We ran r2SCAN on Zn4Ta2O9 (No. 165) and found that its root-mean-square displacement of zinc along the c axis at 298 K is 0.104 Å, its root-mean-square displacement of zinc perpendicular to the c axis at 298 K is 0.079 Å, its root-mean-square displacement of tantalum along the c axis at 298 K is 0.060 Å, its root-mean-square displacement of tantalum perpendicular to the c axis at 298 K is 0.065 Å, its root-mean-square displacement of oxygen along the c axis at 298 K is 0.088 Å and its root-mean-square displacement of oxygen perpendicular to the c axis at 298 K is 0.078 Å.

We ran r2SCAN on CuAl2Si2O7F2 (Pnma) and found that its rms displacement of F along the a axis at 298 K is 0.084 Å, its square root of the b-axis mean-square displacement of F at 298 K is 0.078 Å and its root-mean-square displacement of fluorine along the c axis at 298 K is 0.082 Å.

We ran r2SCAN on Ba5Pt2O9 (No. 150) and found that its root-mean-square displacement of barium along the c axis at 298 K is 0.094 Å, its root-mean-square displacement of barium perpendicular to the c axis at 298 K is 0.094 Å, its root-mean-square displacement of platinum along the c axis at 298 K is 0.063 Å, its root-mean-square displacement of platinum perpendicular to the c axis at 298 K is 0.067 Å, its root-mean-square displacement of oxygen along the c axis at 298 K is 0.094 Å and its root-mean-square displacement of oxygen perpendicular to the c axis at 298 K is 0.096 Å.

When Sr2CuO2Br2 (No. 139) is calculated with r2SCAN+rVV10, the root-mean-square displacement of bromine along the c axis at 298 K is 0.111 Å and the root-mean-square displacement of bromine perpendicular to the c axis at 298 K is 0.099 Å.

We ran r2SCAN+rVV10 on K6InTe4Cl (No. 186) and found that its root-mean-square displacement of chlorine along the c axis at 298 K is 0.156 Å and its root-mean-square displacement of chlorine perpendicular to the c axis at 298 K is 0.162 Å.

We ran r2SCAN on CuHgSeCl (No. 55) and found that its rms displacement of Cu along the a axis at 298 K is 0.188 Å, its square root of the b-axis mean-square displacement of Cu at 298 K is 0.152 Å, its root-mean-square displacement of copper along the c axis at 298 K is 0.150 Å, its rms displacement of Hg along the a axis at 298 K is 0.149 Å, its square root of the b-axis mean-square displacement of Hg at 298 K is 0.174 Å and its root-mean-square displacement of mercury along the c axis at 298 K is 0.164 Å.

When MgAs2 (No. 98) is calculated with r2SCAN, the root-mean-square displacement of magnesium along the c axis at 298 K is 0.109 Å, the root-mean-square displacement of magnesium perpendicular to the c axis at 298 K is 0.129 Å, the root-mean-square displacement of arsenic along the c axis at 298 K is 0.102 Å and the root-mean-square displacement of arsenic perpendicular to the c axis at 298 K is 0.107 Å.

We ran r2SCAN on LaY3V4O16 (No. 21) and found that its rms displacement of V along the a axis at 298 K is 0.060 Å, its square root of the b-axis mean-square displacement of V at 298 K is 0.072 Å, its root-mean-square displacement of vanadium along the c axis at 298 K is 0.072 Å, its rms displacement of O along the a axis at 298 K is 0.088 Å, its square root of the b-axis mean-square displacement of O at 298 K is 0.103 Å and its root-mean-square displacement of oxygen along the c axis at 298 K is 0.103 Å.

We ran r2SCAN on Nd2SnS5 (No. 55) and found that its rms displacement of Nd along the a axis at 298 K is 0.107 Å, its square root of the b-axis mean-square displacement of Nd at 298 K is 0.090 Å, its root-mean-square displacement of neodymium along the c axis at 298 K is 0.070 Å, its rms displacement of Sn along the a axis at 298 K is 0.097 Å, its square root of the b-axis mean-square displacement of Sn at 298 K is 0.086 Å and its root-mean-square displacement of tin along the c axis at 298 K is 0.076 Å.

When NiCr2GeO6 (No. 146) is calculated with r2SCAN+U, the root-mean-square displacement of nickel along the c axis at 298 K is 0.064 Å, the root-mean-square displacement of nickel perpendicular to the c axis at 298 K is 0.058 Å, the root-mean-square displacement of chromium along the c axis at 298 K is 0.053 Å, the root-mean-square displacement of chromium perpendicular to the c axis at 298 K is 0.051 Å, the root-mean-square displacement of germanium along the c axis at 298 K is 0.053 Å and the root-mean-square displacement of germanium perpendicular to the c axis at 298 K is 0.051 Å.

We ran r2SCAN+rVV10 on SrThP2S8 (No. 135) and found that its root-mean-square displacement of sulfur along the c axis at 298 K is 0.117 Å and its root-mean-square displacement of sulfur perpendicular to the c axis at 298 K is 0.123 Å.

When CaFeOSe (No. 62) is calculated with r2SCAN, the rms displacement of Ca along the a axis at 298 K is 0.092 Å, the square root of the b-axis mean-square displacement of Ca at 298 K is 0.091 Å, the root-mean-square displacement of calcium along the c axis at 298 K is 0.110 Å, the rms displacement of Fe along the a axis at 298 K is 0.103 Å, the square root of the b-axis mean-square displacement of Fe at 298 K is 0.101 Å and the root-mean-square displacement of iron along the c axis at 298 K is 0.110 Å.